* Al$_4$Si$_2$SeS (I$\bar{4}$): MACE-MPA-0 (machine-learned potential) formation energy -0.32 eV per atom
* La2Ir2Cu (C2/m), neutral Cu vacancy, 30-atom cell: HISS density of states within about 0.4 eV of the Fermi level 0.423 states/eV per atom
* PdNi (11$\bar{2}$0) (P3m1), thickness t = 7.9 Å: SevenNet-l3i5 (machine-learned potential) surface energy 1.59 J/m²
* Ti$_4$MoBi (010) (C2/m), thickness t = 5.1 Å: r2SCAN meta-GGA calculated band gap 0.00 eV
* NiNb$_2$S$_4$Se$_2$, Sb-on-S substitution (Sb$_\text{S}$) (next to 3 Nb) in a sheet, 1/12 substitution: r2SCAN meta-GGA density of states within about 0.4 eV of the Fermi level 0.264 states/eV per atom
* Mg₄NbSbAs₆ (Cm): DFT (PBEsol) reflectance at 589 nm 37.47 %, refractive index at 589 nm 3.496, extinction coefficient at 589 nm 1.466, refractive index at 193 nm 1.357, extinction coefficient at 193 nm 2.074
* TaCu$_2$ (11$\bar{2}$0) (P6/mmm), thickness t = 6.3 Å: vdW-DF3-opt1 work function 5.17 eV
* BaRhIn2, (001) film, about 8 Å thick, with Ga for the outermost In: SCAN+rVV10 density of states within about 0.2 eV of the Fermi level 0.292 states/eV per atom
* Sn$_2$HgS$_3$ (I4/mmm): DFT (PBEsol) formation energy -0.34 eV per atom
* Ga$_6$SbAs$_5$ (10$\bar{1}$0) (P31m), thickness t = 6.1 Å: r2SCAN meta-GGA surface energy 0.64 J/m²
* Ge$_3$Si (110) (I$\bar{4}$2d), d$_{slab}$ = 15.9 Å, hydrogen termination: DFT (PBEsol) calculated band gap 0.75 eV
* CsBiO2 (C2/c), neutral Bi vacancy, 32-atom cell, from the pure elements: SOGGA11 (remark: doubtful: it includes the strain energy of another functional's geometry) formation energy 2.86 eV